{"compound": "4H-SiC", "space_group": "P63mc", "system": "C on Si's site next to N on C's site, 4H polytype, charge 0, spin 1/2, on the hexagonal site of C and the quasi-cubic site of Si, about Cs symmetry, nucleus: C with 1 C at 1.57 Å and 3 Si at 1.91 to 1.93 Å, 1.57 Å from the atom with the most spin", "method": "DD-PBE0 on HSE06 geometries", "isotropic ¹³C hyperfine coupling a [MHz]": -19.5, "axial ¹³C hyperfine coupling b (A∥ = a + 2b) [MHz]": 1.49, "net spin on the atom (in its Voronoi cell) [electrons]": 0.017}
{"compound": "cubic carbon", "space_group": "Fd-3m", "system": "substitutional lithium, charge +1, spin 1, about C3v symmetry, nucleus: C with 3 C at 1.47 to 1.52 Å and 1 Li at 1.73 Å, with the most spin, mean of 3 alike", "method": "r2SCAN on HSE06 geometries", "remark": "may be spin-contaminated; in a test radical the isotropic part was over 25% off the all-electron value", "isotropic ¹³C hyperfine coupling a [MHz]": 58.7, "axial ¹³C hyperfine coupling b (A∥ = a + 2b) [MHz]": 31.6}